r2SCAN, from the optical spectrum predicts that C10La3Sr2 in I4/mmm has a free-carrier plasma frequency ω_p of 3.73 eV.

anisotropic Eliashberg theory in r2SCAN predicts that TiNb4MoSn2 in P-4m2 has a superconducting transition temperature from anisotropic Eliashberg theory with the r2SCAN functional of 24.2 K.

a learned potential, on a structure that the potential relaxed and DFT didn't gives GaH2SbTi6 in Pmmm a MLIP-relaxed volume (no DFT relaxation) of 14.07 A^3/atom, a MLIP formation energy (MLIP-relaxed structure, no DFT relaxation) of -0.396 eV/atom and a MLIP energy above competing phases (MLIP-relaxed structure, no DFT relaxation) of 57 meV per atom.

DFT (r2SCAN) predicts that BeIr4Pt4Si3 in P-43m has a bulk elastic modulus of 250 GPa.

r2SCAN+rVV10 gives CoFeH2O4 in C2/m a maximum atomic magnetic moment μ_max of 3.91 μ_B, a saturation magnetic polarisation J_s of 0.00 T and an energy of the lowest non-ferromagnetic order relative to the ferromagnetic state of -16 meV per magnetic atom.

DFT (r2SCAN) predicts that ScMg3Al4B16 in P6/mmm has a volume per atom of 8.9 A^3/atom.

r2SCAN+rVV10 predicts that HfS3 in P21/m has a lattice thermal conductivity along the a axis at 300 K from the Boltzmann transport equation with r2SCAN of 11.16 W/(m K), a r2SCAN lattice thermal conductivity κ_L in the b direction at 300 K from the phonon Boltzmann equation of 24.33 W/(m K), a phonon thermal conductivity along the c axis at 300 K from r2SCAN Boltzmann transport calculations of 1.75 W/(m K), a phonon MFP at 50% of cumulative κ_L at 300 K from the Boltzmann transport equation with r2SCAN of 98.8 nm, a lattice contribution to the thermal conductivity at 300 K (directional average, single isotope per element, r2SCAN + BTE) of 12.47 W/(m K) and a Γ_4ph/Γ_total of heat-carrying phonons at 300 K (r2SCAN, BTE) of 8.5 %.

DFT (r2SCAN) gives BiInSe2 in C2 a theoretical density of 6.09 g cm⁻³, a formation energy ΔE_cp relative to the most competing phases of 105 meV per atom and an E_coh of 2.86 eV/atom.